First-principles data

Formula & System & Method & Remark & Mo-Cl bond length in the transition state (breaking bond) [Å] & Imaginary frequency of the transition state (magnitude, rigid slab) [cm^-1] & net Bader charge of the adsorbate at the transition state [e] & ZPVE correction to the forward barrier height [eV] \\
\hline
reaction MoCp2Cl2* → MoCp2Cl* + Cl* on Mo(110) precovered with 24.0 B per nm² & in-plane cell area 1.75 nm² & rev-vdW-DF2 & the search may have missed a lower arrangement of the layer & 3.47 & 34 & -0.08 & -0.03 \\